Calculated properties

CH$_{3}$CH$_{2}$I* dissociation to CH$_{3}$CHI* and H* on the PhEt-covered Ru(0001) surface (1.3 PhEt/nm²), 1.59 nm² cell, PhEt: ethylbenzene by RPBE//rev-vdW-DF2 (remark: further bonds break past the saddle; the top lies below the separated reactants or products) -> activation barrier from the adsorbed reactant 1.32 eV